First-principles data

[PBEsol on HSE06 geometries] B4 ZnO, Cu_Zn–N_O complex, charge +3, spin 1/2, about Cs symmetry, nucleus: Zn with 3 O at 1.91 Å, 3.16 Å from the atom with the most spin, mean of 2 alike (remark: may be spin-contaminated): quadrupole coupling constant of ⁶⁷Zn = 52.2 MHz, atomic spin population (Voronoi partitioning) = 0.015 electrons